First-principles data

| Crystal | Space group | Method | Bulk modulus K [GPa] |
|---|---|---|---|
| Y2Ag2SeS3 | #8 | PET-OMAD-S (machine-learned potential) | 54 |
| Y4Zr3ScP4 | #12 | PBEsol | 104 |
| Mg2Pt6B | Fm-3m | PBEsol | 209 |
| CsAgSiF6 | #149 | PET-MAD-S 1.6 (machine-learned potential) | 29 |
| HfPtAg | #107 | MACE-MPA-0 (machine-learned potential) | 157 |
| LiSr2AsO | #123 | PBEsol | 57 |
| Sr3AlPO3 | #194 | SevenNet-0 (machine-learned potential) | 40 |
| Nb2W2RuC5 | P3m1 | PET-OMat-S (machine-learned potential) | 312 |
| Ir2Au | #139 | PBEsol | 274 |
| Ir2Co4AlGa5 | I4/mmm | PBEsol | 213 |
| InAl2As2Bi | #6 | SevenNet-0+D3(BJ) (machine-learned potential) | 53 |
| LaHfNi2 | #38 | PBEsol | 91 |